Computed values

Formula & Functional & Result \\
\hline
P63/mcm Ti5Si3(0001) on Fm-3m Ir(111) & r2SCAN+rVV10 & work of separation 5.69 J/m^2; minimum atom–atom distance between film and substrate 2.41 Å; Φ(Ti5Si3) − Φ(Ir) -2.52 eV \\
potassium iodide (110) [Fm-3m]/lutetium oxide (110) [Ia-3] interface & r2SCAN+rVV10 & work of separation 0.533 J/m^2; minimum atom–atom distance between film and substrate 2.53 Å; interface dipole potential step ΔV 0.0827 eV \\